Calculated properties

Crystal; Symmetry; System; Theory; Remark; Result
Bi2Si2O7; No. 12; -; PBEsol; -; hole mass (harmonic mean over directions) 0.893 m_e
half-Heusler MnCoTe; -; -1.5% [111] uniaxial strain; r2SCAN; -; "lattice constant a 5.834 Å; density 8.079 g/cm³; mean distance to the nearest neighbour 2.505 Å; shortest distance from Mn to its first shell of neighbours 2.503 Å; longest distance from Mn to its first shell of neighbours 2.534 Å; mean transverse strain 0.452 %"
PbSiGe6; No. 82; under biaxial strain of +3% in the (001) plane; r2SCAN; without LO-TO splitting; top optical phonon 342 cm⁻¹
TaMo4; No. 166; -; PET-OMat-S (machine-learned potential); -; energy of formation -0.10 eV per atom